Pb₃TlSe₃F (P3m1) / r2SCAN with spin-orbit coupling / electronic band gap E_g at the r²SCAN+SOC level: 0.40 eV
HgCu₂F₈ (I422) / r2SCAN with spin-orbit coupling / electronic band gap E_g at the r²SCAN+SOC level: 1.40 eV